{"compound": "rhombohedral Ga3AlBSb5", "space_group": "R3m", "method": "HSE06 hybrid DFT", "calculated band gap [eV]": 0.0}
{"compound": "tetragonal MgZnSe2", "space_group": "P-4m2", "system": "periodic 1/1 multilayer", "method": "r2SCAN meta-GGA", "calculated band gap [eV]": 2.4}